Calculated properties

With r²SCAN, we obtain for a Sn substitutional on Al in BaAlBO3F2 (space group P-62c, no. 190) (on 1 of 6 sublattice sites) a lattice parameter along the a axis of 4.930 Å, a c-axis length of 9.462 Å, a mean distance between the dopant and its 5 nearest neighbours of 2.116 Å and a ΔV/V (per-atom volumes) of 2.759 %.
Calculations on magnesium metagermanate ilmenite with GGA-PBEsol yield a lattice parameter along the a axis of 4.962 Å and a c-axis length of 13.77 Å. In experiments on it, a = 4.936, c = 13.76 Å (ilmenite).
With r²SCAN, we obtain for a Rb substitutional on Ba in BaIn4Ga3 (space group P4/mmm, no. 123) (on 1 of 4 sublattice sites) a lattice parameter along the a axis of 4.955 Å, a c-axis length of 8.370 Å, a mean distance between the dopant and its 18 nearest neighbours of 3.736 Å and a ΔV/V (per-atom volumes) of 0.071 %.
Calculations on a Co substitutional on Pd (10-fold site) in CaPd12 (space group P6/mmm, no. 191) (on 1 of 36 sublattice sites) with r²SCAN yield a lattice parameter along the a axis of 5.226 Å, a c-axis length of 9.003 Å, a mean distance between the dopant and its 10 nearest neighbours of 2.624 Å and a ΔV/V (per-atom volumes) of -0.491 %.